At the PBE+D4 level, RbAgO (space group I4/mmm) shows a formation energy of -0.70 eV/atom. According to DFT-LDA, ordered In0.75Ga0.25S (space group P3m1) (remark: doubtful: it includes the strain energy of another functional's geometry) has a formation energy of -0.64 eV/atom.